Simulation summary

Task: estimate the r2SCAN+rVV10 with HSE06 band edges result for fcc gold(111) deposited on rhombohedral KLaTe2(10-14) (remark: this method failed a lab check: a barrier's change between two metals on one substrate).
Answer: electron Schottky barrier 0.980 eV and hole Schottky barrier 0.979 eV